tantalum monohydride (#66), (111) face, outermost layer H, subsurface 2 Ta by r2SCAN meta-GGA => isotropic surface stress f (tensile positive) 5.4 N/m
scandium ruthenium carbide (ScRu3C) (#221), (110) face, outermost layer half a plane of Ru, subsurface ScRuC by r2SCAN meta-GGA => isotropic surface stress f (tensile positive) 1.8 N/m
delafossite CuScO2 (R-3m), (11-20) surface, ending in CuScO2 over CuScO2 by r2SCAN meta-GGA => isotropic surface stress f (tensile positive) 0.1 N/m
barium scandium oxide (Ba2ScO4) (#139), (103) face, outermost layer half a plane of O, subsurface Ba by r2SCAN meta-GGA => isotropic surface stress f (tensile positive) -0.3 N/m
L10 InMg, (100) face, outermost layer half a plane of In, subsurface Mg by r2SCAN meta-GGA => isotropic surface stress f (tensile positive) 0.7 N/m
Gd2OSe2 (#62), (100) face, outermost layer Se, subsurface Gd by r2SCAN meta-GGA => isotropic surface stress f (tensile positive) -0.1 N/m
YPtAl (Pnma), (001) surface, ending in Y over Pt by r2SCAN meta-GGA => isotropic surface stress f (tensile positive) 2.1 N/m
ruthenium boride (Ru2B3) (#194), (10-10) face, outermost layer Ru2B3, subsurface Ru2B3 by r2SCAN meta-GGA => isotropic surface stress f (tensile positive) 0.6 N/m
zirconium nitride (Zr4N5) (#12), (201) face, outermost layer N, subsurface ZrN by r2SCAN meta-GGA => isotropic surface stress f (tensile positive) 1.6 N/m
GeNi8Si7 (#2), (01-1) face, outermost layer Ni, subsurface Si, Si and Ni by r2SCAN meta-GGA => isotropic surface stress f (tensile positive) 1.9 N/m
double perovskite CoO6RuY2, (010) face, outermost layer 2 O, subsurface Y by r2SCAN+U => isotropic surface stress f (tensile positive) 0.5 N/m
Cu4Ge (I4/m), (101) surface, ending in Cu over Cu and Ge by r2SCAN meta-GGA => isotropic surface stress f (tensile positive) 1.1 N/m
intermetallic Ca3Ag2Al7 (#166), (01-12) face, outermost layer AgAl2, subsurface Ca by r2SCAN meta-GGA => isotropic surface stress f (tensile positive) 1.2 N/m
intermetallic TiW5 (#65), (110) face, outermost layer half a plane of Ti, subsurface W by r2SCAN meta-GGA => isotropic surface stress f (tensile positive) 2.9 N/m
silver platinum fluoride (AgPtF5) (#15), (13-1) face, outermost layer half a plane of F, subsurface F, half a plane of F and F by r2SCAN meta-GGA => isotropic surface stress f (tensile positive) -0.2 N/m
La2RhAl3 (P63/mmc), (10-10) surface, ending in 2 La over Al by r2SCAN meta-GGA => isotropic surface stress f (tensile positive) 2.5 N/m
Ba3Nb2O2(PO4)4 (P-1), (001) surface, ending in O over BaO by r2SCAN meta-GGA => isotropic surface stress f (tensile positive) 0.0 N/m
orthorhombic Mo9Se11, (010) face, outermost layer Se, subsurface 2 Se by r2SCAN meta-GGA => isotropic surface stress f (tensile positive) 0.2 N/m
Zn2TeSe (I-42d), (102) surface, ending in Zn over Zn2Te2Se2 by r2SCAN+rVV10 => isotropic surface stress f (tensile positive) 0.4 N/m
Sr3IrO6 (R-3), (01-12) surface, ending in Sr over 2 O, Sr and 2 O by r2SCAN meta-GGA => isotropic surface stress f (tensile positive) -0.2 N/m
CaC2O4 (Pmna), (301) surface, ending in CaCO2 over CO2 by r2SCAN meta-GGA => isotropic surface stress f (tensile positive) 0.4 N/m
potassium hypophosphite (#15), (001) face, outermost layer H, subsurface O by r2SCAN meta-GGA => isotropic surface stress f (tensile positive) 0.1 N/m
palladium nitrate (#14), (001) face, outermost layer O, subsurface O by r2SCAN+rVV10 => isotropic surface stress f (tensile positive) 0.2 N/m
bismuth palladium oxide (Bi2PdO4) (#130), (111) face, outermost layer half a plane of Bi, subsurface O, O, BiPdO, O, half a plane of Bi and O by r2SCAN meta-GGA => isotropic surface stress f (tensile positive) 0.8 N/m
GePbS4Tl2 (#14), (100) face, outermost layer Tl, subsurface S by r2SCAN+rVV10 => isotropic surface stress f (tensile positive) 0.2 N/m
titanium silicide (Ti3Si) (#86), (100) face, outermost layer Ti, subsurface Si and Ti by r2SCAN meta-GGA => isotropic surface stress f (tensile positive) 1.1 N/m
intermetallic YMg2Pt (#63), (010) face, outermost layer Y, subsurface 2 Mg by r2SCAN meta-GGA => isotropic surface stress f (tensile positive) 0.9 N/m
Sr5In2P6 (Pbam), (010) surface, ending in half a plane of Sr over Sr and P by r2SCAN+rVV10 => isotropic surface stress f (tensile positive) -0.2 N/m
YNi4As2 (P42/mnm), (100) surface, ending in half a plane of Y over Ni by r2SCAN meta-GGA => isotropic surface stress f (tensile positive) 0.5 N/m
MgWO4 (P2/c), (11-1) surface, ending in O over O and MgWO2 by r2SCAN meta-GGA => isotropic surface stress f (tensile positive) 0.8 N/m
rock-salt InAs (Fm-3m), (110) surface, ending in InAs over InAs by r2SCAN meta-GGA => isotropic surface stress f (tensile positive) 1.0 N/m
nickel digermanide (#64), (100) face, outermost layer half a plane of Ge, subsurface Ni by r2SCAN meta-GGA => isotropic surface stress f (tensile positive) 2.4 N/m